{"compound": "WMoSe2Te2", "space_group": "P3m1", "method": "HSE06@PBE", "computed largest spacing between adjacent energy levels near the Fermi level [eV]": 1.004, "computed gap between the highest occupied and lowest unoccupied levels [eV]": 1.004}
{"compound": "NiP2", "system": "thin (001)-oriented layer, thickness ≈ 14 Å, As substituted for the outermost P", "method": "PBEsol", "E_vac − EF [eV]": 4.92}
{"compound": "BiGaIrNi", "space_group": "Pmn21, No. 31", "system": "(010) surface, 10.5 Å thick film", "method": "WC", "E_vac − EF [eV]": 4.36}
{"compound": "β-N4Sn3", "space_group": "P63/m, No. 176", "system": "(0001) surface, 5.2 Å thick film", "method": "vdW-DF", "computed E_gap [eV]": 0.00, "experiment": "bulk N4Sn3 (γ, spinel, Fd-3m): band gap = 1.6 eV (direct, approximate)"}
{"compound": "GeHf2N2O3", "space_group": "Cmc21, No. 36", "method": "r2SCAN+rVV10", "volume [Å3/atom]": 13.1}
{"compound": "B1 AlN", "method": "HSE06", "computed E_gap [eV]": 6.04, "experiment": "AlN (adamantine, P63mc): band gap = 6.2 eV (300 K)"}
{"compound": "Co2Si2Zr", "space_group": "I4/mmm, No. 139", "system": "Ni(Co) center, 1 out of 10", "method": "PBEsol", "cell length a [Å]": 3.703, "c-axis lattice parameter [Å]": 9.609, "mean dopant–neighbour distance over the 4 closest atoms [Å]": 2.243, "volume change per atom [%]": 0.161}
{"compound": "CdIn2Se4", "space_group": "P-42m", "method": "MACE-MPA-0 (machine-learned potential)", "heat of formation [eV atom⁻¹]": -0.59}
{"compound": "Sn3Y", "space_group": "Pm-3m, No. 221", "system": "(111) surface, 5.3 Å thick film", "method": "r2SCAN+rVV10", "remark": "doubtful: it includes the strain energy of another functional's geometry", "surface energy σ [J/m²]": 0.65}
{"compound": "Al3C3Ti", "space_group": "P63/mmc, No. 194", "system": "P(C) center (3-fold site), 1 out of 18", "method": "PBE", "cell length a [Å]": 3.338, "c-axis lattice parameter [Å]": 16.47, "mean dopant–neighbour distance over the 3 closest atoms [Å]": 2.355, "volume change per atom [%]": 2.564}
{"compound": "AgI", "space_group": "I-4m2, No. 119", "system": "Te(I) center, doped at 1 in 16, biaxially strained by +3% in the (001) plane", "method": "PBE", "cell length a [Å]": 4.827, "c-axis lattice parameter [Å]": 6.260, "mean dopant–neighbour distance over the 4 closest atoms [Å]": 2.714, "volume change per atom [%]": -0.847}
{"compound": "Al2H8Mg", "system": "neutral V(Al) center in a sheet, supercell of 44 atoms", "method": "PBEsol", "total spin magnetic moment of the cell [μB]": 3, "largest local magnetic moment (spin contribution) [μB]": 0.721}
{"compound": "Ge2Sc2S5", "space_group": "P-3m1", "method": "rev-vdW-DF2", "volume [Å3/atom]": 20.6}
{"compound": "SnHfO4", "space_group": "I41md", "system": "(110) surface, 7.3 Å film", "method": "revPBE", "IP [eV]": 7.44}
{"compound": "tetragonal CsO2", "system": "(001) surface, 10.7 Å thick film", "method": "PBE", "surface energy σ [J/m²]": 0.12}
{"compound": "As4I4Ir3Rh", "system": "free-standing 2D crystal", "method": "PBE", "remark": "doubtful: the cell and its end members may not have kept one structure", "ΔE_mix vs. isostructural 2D RhAsI and 2D IrAsI [meV/atom]": -8.423}
{"compound": "2H-MoTe2", "space_group": "P63/mmc, No. 194", "system": "free-standing 2D crystal, 2 layers thick", "method": "PBEsol", "IP [eV]": 4.88, "experiment": "MoTe2 (P63/mmc): ionisation energy = 4.9 eV ((0001) face, photoemission)"}
{"compound": "MoNTi", "space_group": "I41md, No. 109", "system": "(110) surface, 4.4 Å thick film", "method": "PBEsol", "electronic density of states near the Fermi level (within about 0.2 eV) [states/eV per atom]": 1.019}
{"compound": "AsNbPTa", "space_group": "Pc, No. 7", "method": "r²SCAN", "volume [Å3/atom]": 16.7}
{"compound": "RuAu4", "space_group": "R-3m", "system": "Pt substituting for Ru, under +1.5% of biaxial strain in the (0001) plane ({111} on the underlying cubic axes), 14.3% Pt", "method": "PBE", "electronic density of states near the Fermi level (within about 0.4 eV) [states/eV per atom]": 0.643, "spin polarisation near the Fermi level [%]": -7.37, "total spin magnetic moment of the cell [μB]": 6.592, "largest local magnetic moment (spin contribution) [μB]": 0.931}
{"compound": "AsLiSe2", "space_group": "Cc, No. 9", "system": "(010) surface, 13.5 Å thick film", "method": "r2SCAN+D3(BJ)", "electron affinity (EA) [eV]": 4.60}
{"compound": "Hf3N4O6Zr3", "space_group": "Cm, No. 8", "system": "C(N) center (site 4 of 4), dopant: C, 12.5%", "method": "PBE", "total spin magnetic moment of the cell [μB]": 0.999, "largest local magnetic moment (spin contribution) [μB]": 0.272}
{"compound": "B6Y", "space_group": "Pm-3m, No. 221", "system": "(111) surface, 4.7 Å thick film", "method": "PBE", "remark": "doubtful: the gap is so narrow that the bands may be crossed or inverted", "computed minimum direct band gap [eV]": 0.096}
{"compound": "Fe2Ni", "system": "(10-10) film, about 10 Å thick ({211} on the underlying cubic axes)", "method": "AM05", "electronic density of states near the Fermi level (within about 0.2 eV) [states/eV per atom]": 1.112, "spin polarisation near the Fermi level [%]": -61.82, "largest local magnetic moment (spin contribution) [μB]": 2.868}